Relaxed structures from a DFT study of an ordered alloy with Be on 1 of 16 Cu sites in Cu (Fm-3m); neutral Cu15Be cell of symmetry Im-3m, in tension along [110]

They can include metastable forms, forms that only their symmetry keeps from distorting, and reference structures, such as a clean host or a free molecule. Many lattices were held, and may come from another functional.

The crystal with its guest (Cu15Be), relaxed in r2SCAN with the lattice free:
{"group": "Im-3m", "cell": {"a": 7.109}, "sites": [["Be", "2a", 0, 0, 0], ["Cu", "6b", 0, 0, 0.5], ["Cu", "24h", 0, 0.2472, 0.2472]]}

The crystal with its guest (Cu15Be), relaxed in r2SCAN with its tensile strain held at 1% and its other strains free:
{"group": "Fmmm", "cell": {"a": 7.045, "b": 10.072, "c": 10.154}, "sites": [["Be", "4a", 0, 0, 0], ["Cu", "4b", 0, 0, 0.5], ["Cu", "8c", 0, 0.25, 0.25], ["Cu", "8h", 0, 0.2476, 0], ["Cu", "8i", 0, 0, 0.248], ["Cu", "32p", 0.2469, 0.1236, 0.1235]]}

The crystal with its guest (Cu15Be), relaxed in r2SCAN with its tensile strain held at 2.5% and its other strains free:
{"group": "Fmmm", "cell": {"a": 6.947, "b": 10.105, "c": 10.305}, "sites": [["Be", "4a", 0, 0, 0], ["Cu", "4b", 0, 0, 0.5], ["Cu", "8c", 0, 0.25, 0.25], ["Cu", "8h", 0, 0.2484, 0], ["Cu", "8i", 0, 0, 0.2493], ["Cu", "32p", 0.2461, 0.1235, 0.1232]]}

The crystal with its guest (Cu15Be), relaxed in r2SCAN with its tensile strain held at 5% and its other strains free:
{"group": "Fmmm", "cell": {"a": 6.766, "b": 10.175, "c": 10.556}, "sites": [["Be", "4a", 0, 0, 0], ["Cu", "4b", 0, 0, 0.5], ["Cu", "8c", 0, 0.25, 0.25], ["Cu", "8h", 0, 0.2499, 0], ["Cu", "8i", 0, 0, 0.2514], ["Cu", "32p", 0.2445, 0.1233, 0.1228]]}

The crystal with its guest (Cu15Be), relaxed in r2SCAN with its tensile strain held at 7.5% and its other strains free:
{"group": "Fmmm", "cell": {"a": 6.551, "b": 10.276, "c": 10.807}, "sites": [["Be", "4a", 0, 0, 0], ["Cu", "4b", 0, 0, 0.5], ["Cu", "8c", 0, 0.25, 0.25], ["Cu", "8h", 0, 0.2484, 0.5], ["Cu", "8i", 0, 0, 0.2535], ["Cu", "32p", 0.2424, 0.1229, 0.1223]]}

The crystal with its guest (Cu15Be), relaxed in r2SCAN with its tensile strain held at 10% and its other strains free:
{"group": "Fmmm", "cell": {"a": 6.251, "b": 10.49, "c": 11.059}, "sites": [["Be", "4a", 0, 0, 0], ["Cu", "4b", 0, 0, 0.5], ["Cu", "8c", 0, 0.25, 0.25], ["Cu", "8h", 0, 0.2454, 0.5], ["Cu", "8i", 0, 0, 0.2559], ["Cu", "32p", 0.2387, 0.1224, 0.1217]]}

The crystal with its guest (Cu15Be), relaxed in r2SCAN with its tensile strain held at 6.25% and its other strains free:
{"group": "Fmmm", "cell": {"a": 6.66, "b": 10.225, "c": 10.682}, "sites": [["Be", "4a", 0, 0, 0], ["Cu", "4b", 0, 0, 0.5], ["Cu", "8c", 0, 0.25, 0.25], ["Cu", "8h", 0, 0.2492, 0.5], ["Cu", "8i", 0, 0, 0.2525], ["Cu", "32p", 0.2434, 0.1231, 0.1225]]}

The crystal with its guest (Cu15Be), relaxed in PBEsol with the lattice free:
{"group": "Im-3m", "cell": {"a": 7.089}, "sites": [["Be", "2a", 0, 0, 0], ["Cu", "6b", 0, 0, 0.5], ["Cu", "24h", 0, 0.2473, 0.2473]]}

The crystal with its guest (Cu15Be), relaxed in PBEsol with its tensile strain held at 1% and its other strains free:
{"group": "Fmmm", "cell": {"a": 7.028, "b": 10.042, "c": 10.126}, "sites": [["Be", "4a", 0, 0, 0], ["Cu", "4b", 0, 0, 0.5], ["Cu", "8c", 0, 0.25, 0.25], ["Cu", "8h", 0, 0.2477, 0], ["Cu", "8i", 0, 0, 0.2481], ["Cu", "32p", 0.2469, 0.1236, 0.1235]]}

The crystal with its guest (Cu15Be), relaxed in PBEsol with its tensile strain held at 2.5% and its other strains free:
{"group": "Fmmm", "cell": {"a": 6.944, "b": 10.074, "c": 10.277}, "sites": [["Be", "4a", 0, 0, 0], ["Cu", "4b", 0, 0, 0.5], ["Cu", "8c", 0, 0.25, 0.25], ["Cu", "8h", 0, 0.2484, 0], ["Cu", "8i", 0, 0, 0.2493], ["Cu", "32p", 0.2462, 0.1235, 0.1233]]}

The crystal with its guest (Cu15Be), relaxed in PBEsol with its tensile strain held at 5% and its other strains free:
{"group": "Fmmm", "cell": {"a": 6.76, "b": 10.127, "c": 10.527}, "sites": [["Be", "4a", 0, 0, 0], ["Cu", "4b", 0, 0, 0.5], ["Cu", "8c", 0, 0.25, 0.25], ["Cu", "8h", 0, 0.2498, 0], ["Cu", "8i", 0, 0, 0.2514], ["Cu", "32p", 0.2446, 0.1233, 0.1228]]}

The crystal with its guest (Cu15Be), relaxed in PBEsol with its tensile strain held at 7.5% and its other strains free:
{"group": "Fmmm", "cell": {"a": 6.544, "b": 10.233, "c": 10.778}, "sites": [["Be", "4a", 0, 0, 0], ["Cu", "4b", 0, 0, 0.5], ["Cu", "8c", 0, 0.25, 0.25], ["Cu", "8h", 0, 0.2481, 0.5], ["Cu", "8i", 0, 0, 0.2537], ["Cu", "32p", 0.2423, 0.123, 0.1223]]}

The crystal with its guest (Cu15Be), relaxed in PBEsol with its tensile strain held at 10% and its other strains free:
{"group": "Fmmm", "cell": {"a": 6.273, "b": 10.408, "c": 11.029}, "sites": [["Be", "4a", 0, 0, 0], ["Cu", "4b", 0, 0, 0.5], ["Cu", "8c", 0, 0.25, 0.25], ["Cu", "8h", 0, 0.2455, 0.5], ["Cu", "8i", 0, 0, 0.2561], ["Cu", "32p", 0.2388, 0.1225, 0.1218]]}

The crystal with its guest (Cu15Be), relaxed in PBEsol with its tensile strain held at 6.25% and its other strains free:
{"group": "Fmmm", "cell": {"a": 6.656, "b": 10.176, "c": 10.653}, "sites": [["Be", "4a", 0, 0, 0], ["Cu", "4b", 0, 0, 0.5], ["Cu", "8c", 0, 0.25, 0.25], ["Cu", "8h", 0, 0.2494, 0.5], ["Cu", "8i", 0, 0, 0.2526], ["Cu", "32p", 0.2436, 0.1232, 0.1225]]}

The crystal with its guest (Cu15Be), relaxed in RPBE with the lattice free:
{"group": "Im-3m", "cell": {"a": 7.301}, "sites": [["Be", "2a", 0, 0, 0], ["Cu", "6b", 0, 0, 0.5], ["Cu", "24h", 0, 0.2467, 0.2467]]}

The crystal with its guest (Cu15Be), relaxed in RPBE with its tensile strain held at 1% and its other strains free:
{"group": "Fmmm", "cell": {"a": 7.235, "b": 10.336, "c": 10.429}, "sites": [["Be", "4a", 0, 0, 0], ["Cu", "4b", 0, 0, 0.5], ["Cu", "8c", 0, 0.25, 0.25], ["Cu", "8h", 0, 0.2471, 0], ["Cu", "8i", 0, 0, 0.2476], ["Cu", "32p", 0.2464, 0.1233, 0.1232]]}

The crystal with its guest (Cu15Be), relaxed in RPBE with its tensile strain held at 2.5% and its other strains free:
{"group": "Fmmm", "cell": {"a": 7.137, "b": 10.369, "c": 10.583}, "sites": [["Be", "4a", 0, 0, 0], ["Cu", "4b", 0, 0, 0.5], ["Cu", "8c", 0, 0.25, 0.25], ["Cu", "8h", 0, 0.248, 0], ["Cu", "8i", 0, 0, 0.249], ["Cu", "32p", 0.2454, 0.1232, 0.1229]]}

The crystal with its guest (Cu15Be), relaxed in RPBE with its tensile strain held at 5% and its other strains free:
{"group": "Fmmm", "cell": {"a": 6.959, "b": 10.427, "c": 10.842}, "sites": [["Be", "4a", 0, 0, 0], ["Cu", "4b", 0, 0, 0.5], ["Cu", "8c", 0, 0.25, 0.25], ["Cu", "8h", 0, 0.2496, 0], ["Cu", "8i", 0, 0, 0.2516], ["Cu", "32p", 0.2436, 0.1229, 0.1223]]}

The crystal with its guest (Cu15Be), relaxed in RPBE with its tensile strain held at 7.5% and its other strains free:
{"group": "Fmmm", "cell": {"a": 6.737, "b": 10.545, "c": 11.1}, "sites": [["Be", "4a", 0, 0, 0], ["Cu", "4b", 0, 0, 0.5], ["Cu", "8c", 0, 0.25, 0.25], ["Cu", "8h", 0, 0.2478, 0.5], ["Cu", "8i", 0, 0, 0.2544], ["Cu", "32p", 0.2406, 0.1225, 0.1217]]}

The crystal with its guest (Cu15Be), relaxed in RPBE with its tensile strain held at 10% and its other strains free:
{"group": "Fmmm", "cell": {"a": 6.448, "b": 10.735, "c": 11.358}, "sites": [["Be", "4a", 0, 0, 0], ["Cu", "4b", 0, 0, 0.5], ["Cu", "8c", 0, 0.25, 0.25], ["Cu", "8h", 0, 0.2444, 0.5], ["Cu", "8i", 0, 0, 0.2573], ["Cu", "32p", 0.2363, 0.1218, 0.121]]}

The crystal with its guest (Cu15Be), relaxed in RPBE with its tensile strain held at 6.25% and its other strains free:
{"group": "Fmmm", "cell": {"a": 6.853, "b": 10.48, "c": 10.971}, "sites": [["Be", "4a", 0, 0, 0], ["Cu", "4b", 0, 0, 0.5], ["Cu", "8c", 0, 0.25, 0.25], ["Cu", "8h", 0, 0.2491, 0.5], ["Cu", "8i", 0, 0, 0.2529], ["Cu", "32p", 0.2423, 0.1227, 0.1221]]}
